Calculated properties

r2SCAN meta-GGA gives tetragonal SrPbTi₂O₆ (space group P4/mmm) (+2% (001) biaxial strain) an E_strain of 10.44 meV atom⁻¹ and an average in-plane stress (tensile positive) of 6.679 GPa. optB88-vdW gives magnesite (MgCO3) (space group R-3c) (+3% biaxial strain in the (0001) plane, other dimensions held) an E_strain of 16.41 meV atom⁻¹ and an average in-plane stress (tensile positive) of 8.559 GPa. GGA-PBEsol gives SnSiGe2 (space group Pm) (-1% uniaxial strain along [001]) an E_strain of 0.992 meV atom⁻¹ and an axial stress under uniaxial loading (tensile positive) of -1.232 GPa. GGA-PBEsol predicts that orthorhombic TaNb₂VO₁₀ (space group Amm2) (+1% (100) biaxial strain) has a calculated smallest direct gap of 1.800 eV. PW91 predicts that AlBNAs (space group P3m1) has an electronic density of states near the Fermi level (within about 0.2 eV) of 0.118 states/eV per atom. DFT-LDA predicts that orthorhombic ordered GeS₀.₅Se₀.₅ (space group Pmn2₁) (-1.2% (010) biaxial strain) (remark: doubtful: the gap is so narrow that the bands may be inverted) has a hole effective mass (harmonic mean over directions) of 0.232 m_0. r2SCAN meta-GGA predicts that rhombohedral FePdNi₂ (space group R3m) (uniaxial strain ε = -1% along [0001]) has a V/N of 12 Å3/atom. GGA-PBE gives orthorhombic Nb₂CN (space group Pmm2) (+1% (100) biaxial strain) a V/N of 11 Å3/atom. GGA-PBEsol predicts that zinc-blende GaN (space group F-43m) has an a-axis lattice constant of 4.496 Å, a ρ of 6.117 g/cc, an average distance from each atom to its closest neighbor of 1.947 Å, a d_min(Ga–first shell) of 1.947 Å and a distance from Ga to its farthest first-shell neighbor of 1.947 Å. Experimentally, it has a = 4.52 Å (β) and a density of 6.095 g/cm³ (zincblende). GGA-PBEsol predicts that C14 YOs2 (space group P63/mmc) has a V/N of 17 Å3/atom. GGA-PBEsol gives monoclinic CoNiAu₂Sn₄ (space group C2/m) an electronic density of states near the Fermi level (within about 0.2 eV) of 0.513 states/eV per atom. GGA-PBEsol gives Ni3Pd (space group Fm-3m) (remark: doubtful: it includes the strain energy of another functional's geometry) a formation energy from the elements of 0.2 eV/atom. DFT-LDA predicts that monoclinic Cs₂FeGaS₄ (space group C2) (-1.5% (001) biaxial strain) has an a-axis lattice constant of 7.077 Å, a unit-cell edge length b of 11.57 Å, a cell parameter along the c axis of 5.648 Å, a ρ of 4.039 g/cc, an average distance from each atom to its closest neighbor of 2.539 Å and a d_min(S–first shell) of 2.229 Å. PBE0 predicts that h-WO₃ (space group P6/mmm) has a calculated smallest direct gap of 2.939 eV. In experiments on WO3 (P21/c), the smallest direct gap is 3.5 eV (direct optical gap, photoelectrochemical). SevenNet-l3i5 (machine-learned potential) predicts that tetragonal ordered Ti₀.₅Zr₀.₅C (space group P4/nmm) has a B0 of 217 GPa. LDA+U gives hexagonal SbVAs₂F₂ (space group P6̄m2) an electronic density of states near the Fermi level (within about 0.2 eV) of 0.320 states/eV per atom.